Crystal & Symmetry & Case & Functional & Result \\
\hline
ZrSi$_2$ & Cmcm & chemical (antisite) disorder, degree of long-range order η = 0.89, 1 for perfect order, 0 for a random alloy & GGA-PBEsol & typical Zr–Zr nearest-neighbor distance 3.48 Å; typical nearest-neighbor distance from Zr to Si 2.68 Å; typical Si–Si nearest-neighbor distance 2.43 Å \\
Al3Zr & Pm-3m & antisite disorder, long-range order parameter 0.74, where 1 is ordered and 0 random & GGA-PBEsol & typical Zr–Zr nearest-neighbor distance 3.01 Å; typical nearest-neighbor distance from Zr to Al 2.84 Å; typical Al–Al nearest-neighbor distance 2.84 Å \\